DFT results

compound, space group, functional, result
Sc2AgSe, #63, r2SCAN meta-GGA, nearest neighbours (Sc–Se) 2.69 Å; nearest neighbours (Ag–Ag) 2.79 Å
KNa5Be8O11, #2, r2SCAN meta-GGA, nearest neighbours (Be–O) 1.53 Å; nearest neighbours (Na–O) 2.28 Å; nearest neighbours (K–O) 2.70 Å
Cs3NaHg2F9, #164, r2SCAN meta-GGA, nearest neighbours (Hg–F) 2.20 Å; nearest neighbours (Na–F) 2.29 Å; nearest neighbours (Cs–F) 3.15 Å
Ni4CBi2, #139, r2SCAN meta-GGA, nearest neighbours (Ni–C) 1.81 Å; nearest neighbours (Ni–Bi) 2.77 Å
Li2Tl2ThS4, C2/m, r2SCAN meta-GGA, nearest neighbours (Li–S) 2.44 Å; nearest neighbours (Th–S) 2.80 Å; nearest neighbours (Tl–S) 3.26 Å
Sr3Fe2AmO8, #1, r²SCAN+U, nearest neighbours (Fe–O) 1.91 Å; nearest neighbours (Am–O) 2.11 Å; nearest neighbours (Sr–O) 2.42 Å
Y2GaP, Cmcm, r2SCAN meta-GGA, nearest neighbours (Ga–Ga) 2.57 Å; nearest neighbours (Y–P) 2.73 Å
Hf3MnRh2, #123, r2SCAN meta-GGA, nearest neighbours (Hf–Mn) 2.74 Å; nearest neighbours (Hf–Rh) 2.77 Å
Li3Pa3VSe8, #166, r2SCAN meta-GGA, nearest neighbours (V–Se) 2.71 Å; nearest neighbours (Li–Se) 2.79 Å; nearest neighbours (Pa–Se) 2.87 Å
BaY2In3, P4/mmm, r2SCAN meta-GGA, nearest neighbours (Y–In) 3.24 Å; nearest neighbours (Ba–In) 3.68 Å
CsFeScS3, #63, r2SCAN meta-GGA, nearest neighbours (Fe–S) 2.29 Å; nearest neighbours (Sc–S) 2.62 Å; nearest neighbours (Cs–S) 3.51 Å
CsFeGaF6, #74, r²SCAN+U, nearest neighbours (Ga–F) 1.87 Å; nearest neighbours (Fe–F) 2.00 Å; nearest neighbours (Cs–F) 3.12 Å
Y6RhS5, #12, r2SCAN meta-GGA, nearest neighbours (Y–Rh) 2.74 Å; nearest neighbours (Y–S) 2.79 Å
LaAg2IrO6, #14, r2SCAN meta-GGA, nearest neighbours (Ir–O) 1.90 Å; nearest neighbours (Ag–O) 2.23 Å; nearest neighbours (La–O) 2.36 Å
CoGaCr4S8, F-43m, r2SCAN meta-GGA, nearest neighbours (Co–S) 2.28 Å; nearest neighbours (Ga–S) 2.30 Å; nearest neighbours (Cr–S) 2.38 Å
BaRh5Sb2, Immm, r2SCAN meta-GGA, nearest neighbours (Rh–Sb) 2.52 Å; nearest neighbours (Ba–Rh) 3.38 Å
Ba2AuSb, P4/mmm, r²SCAN+rVV10, nearest neighbours (Ba–Au) 3.55 Å; nearest neighbours (Ba–Sb) 3.55 Å
ZrCuZn2, #216, r2SCAN meta-GGA, nearest neighbours (Cu–Zn) 2.70 Å; nearest neighbours (Zr–Cu) 2.70 Å; nearest neighbours (Zr–Zn) 2.70 Å
IrSe2F, #156, r²SCAN+rVV10, nearest neighbours (Se–F) 1.80 Å; nearest neighbours (Ir–Se) 2.40 Å
Mg2Pd3Au3, #47, r2SCAN meta-GGA, nearest neighbours (Mg–Pd) 2.77 Å; nearest neighbours (Au–Au) 2.81 Å; nearest neighbours (Pd–Au) 2.81 Å
LaCo2PaO6, #148, r²SCAN+U, nearest neighbours (Co–O) 2.05 Å; nearest neighbours (Pa–O) 2.19 Å; nearest neighbours (La–O) 2.44 Å
La5NiGa2, #55, r2SCAN meta-GGA, nearest neighbours (La–Ni) 2.70 Å; nearest neighbours (La–Ga) 3.20 Å
V3O4F2, Pc, r²SCAN+U, nearest neighbours (V–O) 1.74 Å; nearest neighbours (V–F) 2.07 Å
ScRuAuZn, #47, r2SCAN meta-GGA, nearest neighbours (Au–Zn) 2.71 Å; nearest neighbours (Sc–Ru) 2.71 Å
K2U2PuS6, C2/m, r²SCAN+rVV10, nearest neighbours (U–S) 2.76 Å; nearest neighbours (Pu–S) 2.78 Å; nearest neighbours (K–S) 3.22 Å
TlPbPuBr6, #163, r²SCAN+U, nearest neighbours (Pu–Br) 2.89 Å; nearest neighbours (Pb–Br) 3.03 Å; nearest neighbours (Tl–Br) 3.34 Å
CsCuUSe3, Cmcm, r²SCAN+rVV10, nearest neighbours (Cu–Se) 2.42 Å; nearest neighbours (U–Se) 2.82 Å; nearest neighbours (Cs–Se) 3.58 Å
La2Ir3GaAl4, #115, r2SCAN meta-GGA, nearest neighbours (Ga–Al) 2.54 Å; nearest neighbours (Ir–Al) 2.54 Å; nearest neighbours (La–Ir) 3.25 Å
K2SrCeSe4, #10, r²SCAN+rVV10, nearest neighbours (Ce–Se) 2.83 Å; nearest neighbours (Sr–Se) 3.07 Å; nearest neighbours (K–Se) 3.23 Å
CaAu3Si, #129, r2SCAN meta-GGA, nearest neighbours (Au–Si) 2.34 Å; nearest neighbours (Ca–Au) 3.19 Å
LaAg2Zn5, Immm, r2SCAN meta-GGA, nearest neighbours (Ag–Zn) 2.54 Å; nearest neighbours (La–Ag) 3.30 Å
Tl3Zn2SnF9, P-3m1, r2SCAN meta-GGA, nearest neighbours (Zn–F) 2.01 Å; nearest neighbours (Sn–F) 2.36 Å; nearest neighbours (Tl–F) 2.90 Å